Task: estimate the HSE06 result for chalcopyrite copper indium ditelluride.
Answer: computed band gap Eg 1.04 eV
In the lab, it shows a band gap of 0.94 eV (chalcopyrite, single crystal, 1.1e+17 carriers per cm³, 300 K, p-type, as-grown with slight In excess, optical absorption).